Computed values

We ran r2SCAN on Si substituting for O (next to 4 Gd) in Gd2Sn2O7 in Fd-3m (1 in 28) and found that its ΔE_sub is 13.2 eV.